DFT results

formula  space group  system  theory  volume [Å³ per atom]
AuSnSb2  Cmmm, No. 65  under 1 GPa pressure  PET-OMat-S (machine-learned potential)  26.2
ZnCP2  R-3m  -  LAK  19.4
TaMo3  P4/nmm, No. 129  -  rSCAN  16.2
Na4SeS  P4/mmm, No. 123  -  PET-OMAD-S (machine-learned potential)  24.5
InSn  Fddd  -  PBEsol  26.1
CsWBr6  R-3m, No. 166  (0001) in-plane biaxial strain of +3%  HSE06  39.5
ScTaC2  R3m, No. 160  -  OFR2  12.1
Cu2CdTiS2Se2  Fmm2, No. 42  -  r2SCANh  21.6
B2NP  Pmc21, No. 26  (100) in-plane biaxial strain of -2.4%  PBEsol  8.2
Cu4TiS4  I-42m, No. 121  -  AM05  16.9
Sc3Ru2Tl  P4/mmm, No. 123  -  PET-OMAD-S (machine-learned potential)  18.0
TiTaAgC  R3m, No. 160  -  r2SCAN+rVV10  14.4